- CGeSi$_2$ [P-4m2]: revPBE DOS near E$_F$ (about ±0.4 eV) 0.185 states/eV per atom